Simulation summary

amorphous InGaZnO4 cooled from the melt at 270 K/ps, In atom (bonded to 5 O; to 6 O without the defect; 3.95 Å from the defect) at an O vacancy holding two H (charge +2; as one H on metal and a hydroxyl; the missing O was bonded to 1 In, 1 Ga and 2 Zn; nearest metals Ga at 1.8 Å, Zn at 2.1 Å, In at 2.3 Å, Zn at 2.5 Å and Zn at 3.3 Å) by LAK on r2SCAN geometries (remark: such values missed their lab check, which had only other elements; a learned potential made the glass) => ¹¹⁵In quadrupolar coupling constant C_Q -313 MHz